DFT results

PET-OMat-S (machine-learned potential) gives MgCd4Se5 [R3m] (remark: without LO-TO splitting) a highest zone-center phonon of 286 cm⁻¹.
r²SCAN predicts that ZrWC2 [P-6m2] (remark: without LO-TO splitting) has a highest zone-center phonon of 744 cm⁻¹.
MACE-MPA-0 (machine-learned potential) gives CrMo3C2N2 [P-3m1] (remark: without LO-TO splitting) a highest zone-center phonon of 611 cm⁻¹.
PET-OMat-S (machine-learned potential) predicts that SnSi5 [Imm2] (remark: without LO-TO splitting) has a highest zone-center phonon of 490 cm⁻¹.
PET-OMat-S (machine-learned potential) predicts that TaSiC2 [R3m] (remark: without LO-TO splitting) has a highest zone-center phonon of 722 cm⁻¹.
PET-OMat-S (machine-learned potential) gives FePd [R-3m] (remark: without LO-TO splitting) a highest zone-center phonon of 237 cm⁻¹.
PBE gives KSbSe2 [P2/c] (remark: without LO-TO splitting) a highest zone-center phonon of 213 cm⁻¹.
PET-OMat-S (machine-learned potential) gives MgCdZn3S5 [R3m] (remark: without LO-TO splitting) a highest zone-center phonon of 378 cm⁻¹.
SevenNet-l3i5 (machine-learned potential) predicts that Si3C2Ge [I-4m2] (remark: doubtful: it relaxed to a cell whose proportions differ from the given one's by over 8%; without LO-TO splitting) has a highest zone-center phonon of 779 cm⁻¹.
SevenNet-0 (machine-learned potential) gives PtPdSi2 [Pmc21] (remark: without LO-TO splitting) a highest zone-center phonon of 324 cm⁻¹.
SevenNet-l3i5 (machine-learned potential) gives In3P2As [I-4m2] (remark: without LO-TO splitting) a highest zone-center phonon of 322 cm⁻¹.
PBE+D3(BJ) gives TaSnS4 [P2/m] (remark: without LO-TO splitting) a highest zone-center phonon of 343 cm⁻¹.
PBEsol gives Ga2Al3PSb4 [R3m] (remark: without LO-TO splitting) a highest zone-center phonon of 412 cm⁻¹.
PET-OMAD-S (machine-learned potential) gives TaNb2P3 [Cc] (remark: without LO-TO splitting) a highest zone-center phonon of 395 cm⁻¹.
SevenNet-l3i5+D3(BJ) (machine-learned potential) gives YPb2TaO6 [Amm2] (remark: without LO-TO splitting) a highest zone-center phonon of 766 cm⁻¹.
PET-OMat-S (machine-learned potential) gives SnSi2Ge3 [Imm2] (remark: without LO-TO splitting) a highest zone-center phonon of 384 cm⁻¹.